acetic acid adsorbed on α-cristobalite SiO2(101) with 2.4 OSiMe3 and 2.4 OH per nm² (undissociated, 0.61 molecules/nm²) was studied in HSE06-D3//r2SCAN+rVV10 (remark: not checked against measurements; distant slab atoms move, so it may depend on the cell's size; one of several forms of this termination; at best metastable, as a reacted form is lower in r2SCAN+rVV10), where its adsorbate binding energy Eb (more negative = stronger binding) equals -0.81 eV.